Calculations on La2Si2As2P3H in P21 with GGA-PBEsol yield a formation energy of -0.70 eV/atom.